First-principles data

crystal  space group  case  theory  remark  net magnetic moment [μB per atom]
rhombohedral TiV$_2$MoO$_6$  R3  (11$\bar{2}$0) plane strained biaxially by -1.2%  MS-B86bl  doubtful  0.20